Calculated properties

Q: What does PET-OMAD-S (machine-learned potential) give for Ti₂ZrBa₃O₉ (space group Amm2, No. 38) (+2% biaxial strain in the (001) plane)?
A: The E_strained − E_unstrained is 10.50 meV/atom and the mean biaxial stress (tension positive) is 6.080 GPa.

Q: What does SevenNet-0 (machine-learned potential) give for Hf₂Ba₂O₅S (space group I4/mmm, No. 139) (-1.5% uniaxial strain along [110])?
A: The E_strained − E_unstrained is 2.608 meV/atom and the axial stress under uniaxial loading (tensile positive) is -3.453 GPa.

Task: estimate the MEAM (force field) result for A15 PtV₃ (-1.5% biaxial strain in the (110) plane).
Answer: E_strained − E_unstrained 4.710 meV/atom and mean biaxial stress (tension positive) -3.654 GPa

Task: estimate the PBE result for an isolated sheet of In₂BiSbTe₆ (-1% uniaxial strain along a shortest lattice vector).
Answer: E_strained − E_unstrained 0.506 meV/atom and uniaxial membrane stress (negative in compression) -0.505 N/m

Task: estimate the PBEsol result for In₂Cu₃ScO₆ (space group C2/m, No. 12) (+1.5% uniaxial strain along [010], other dimensions held).
Answer: E_strained − E_unstrained 1.557 meV/atom and axial stress under uniaxial loading (tensile positive) 2.748 GPa

Q: What does PBEsol give for KLaSn2O6 (space group P4/mmm) (-1% uniaxial strain along [001])?
A: The E_strained − E_unstrained is 1.118 meV/atom and the axial stress under uniaxial loading (tensile positive) is -2.675 GPa.

Q: What does MACE-MPA-0 (machine-learned potential) give for Hg₂SeTe (space group P-4m2, No. 115) (-4.5% uniaxial strain along [001])?
A: The E_strained − E_unstrained is 3.965 meV/atom and the axial stress under uniaxial loading (tensile positive) is -0.762 GPa.

Q: What does PBE give for Cu2InGaSe4 (space group I-4) (-1% biaxial strain in the (001) plane)?
A: The E_strained − E_unstrained is 1.146 meV/atom and the mean biaxial stress (tension positive) is -0.692 GPa.

Q: What does r2SCAN+D3(BJ) give for AlAgSSe (space group R3m, No. 160) (+1.5% biaxial strain in the (0001) plane)?
A: The E_strained − E_unstrained is 2.472 meV/atom and the mean biaxial stress (tension positive) is 1.137 GPa.

Q: What does r2SCAN+rVV10 give for Mo₂SSeTe₂ (space group P3m1, No. 156) (+1% biaxial strain in the (0001) plane)?
A: The E_strained − E_unstrained is 2.592 meV/atom and the mean biaxial stress (tension positive) is 1.935 GPa.

Q: What does PET-MAD-S 1.6+D3(BJ) (machine-learned potential) give for bismuth(III) sulfide (space group Pnma, No. 62) (+2% uniaxial strain along [010], other dimensions held)?
A: The E_strained − E_unstrained is 2.508 meV/atom and the axial stress under uniaxial loading (tensile positive) is 1.569 GPa.

Q: What does r2SCAN+D4 give for cubic LAO (-0.8% biaxial strain in the (001) plane)?
A: The E_strained − E_unstrained is 1.997 meV/atom and the mean biaxial stress (tension positive) is -3.461 GPa.

Q: What does r2SCAN+rVV10 give for Bi₂Mg₂Ba (space group P-3m1, No. 164) (-1.5% biaxial strain in the (0001) plane)?
A: The E_strained − E_unstrained is 3.893 meV/atom and the mean biaxial stress (tension positive) is -1.251 GPa.

Task: estimate the PBE+D3 result for Ge₄S₇Se (space group P3m1, No. 156) (+1% biaxial strain in the (0001) plane).
Answer: E_strained − E_unstrained 1.910 meV/atom and mean biaxial stress (tension positive) 1.441 GPa

Q: What does SevenNet-0 (machine-learned potential) give for Ru₂ReYSi₂ (space group Cmmm, No. 65) (+1% uniaxial strain along [100])?
A: The E_strained − E_unstrained is 0.621 meV/atom and the axial stress under uniaxial loading (tensile positive) is 1.208 GPa.

Q: What does r2SCAN+rVV10 give for Co4FePt3 (space group I4/mmm) (+1% biaxial strain in the (001) plane) (remark: doubtful: it includes the strain energy of another functional's geometry)?
A: The E_strained − E_unstrained is 0.283 meV/atom.

Task: estimate the SevenNet-0 (machine-learned potential) result for Al₄Ni₃Pt (space group P4/mmm, No. 123) (-4.5% uniaxial strain along [110], other dimensions held).
Answer: E_strained − E_unstrained 20.16 meV/atom and axial stress under uniaxial loading (tensile positive) -11.84 GPa

Q: What does PBE give for CuNdLaO₄ (space group I4mm, No. 107) (-0.8% uniaxial strain along [110]) (remark: doubtful)?
A: The E_strained − E_unstrained is 1.004 meV/atom.

Q: What does EAM (force field) give for PtCoFe₆ (space group P4/mmm, No. 123) (-1.2% uniaxial strain along [110])?
A: The E_strained − E_unstrained is 0.675 meV/atom and the axial stress under uniaxial loading (tensile positive) is -1.547 GPa.

Task: estimate the PBE result for Zn4S3Te (space group Cm) (-3% biaxial strain in the (001) plane).
Answer: E_strained − E_unstrained 13.78 meV/atom and mean biaxial stress (tension positive) -3.386 GPa

Q: What does MACE-MPA-0 (machine-learned potential) give for GaInN₂ (space group P3m1, No. 156) (-1.5% uniaxial strain along [11-20])?
A: The E_strained − E_unstrained is 1.582 meV/atom and the axial stress under uniaxial loading (tensile positive) is -2.462 GPa.

Task: estimate the EAM (force field) result for TaTi (space group Cmmm, No. 65) (-0.8% uniaxial strain along [100]).
Answer: E_strained − E_unstrained 0.235 meV/atom and axial stress under uniaxial loading (tensile positive) -0.521 GPa

Q: What does PW91 give for rock-salt sodium bromide (space group Fm-3m, No. 225) (+3% biaxial strain in the (001) plane)?
A: The E_strained − E_unstrained is 4.886 meV/atom and the mean biaxial stress (tension positive) is 1.094 GPa.

Task: estimate the PBE result for InGaZnO4 (space group R3m) (+1.5% uniaxial strain along [1-100]).
Answer: E_strained − E_unstrained 1.189 meV/atom and axial stress under uniaxial loading (tensile positive) 2.215 GPa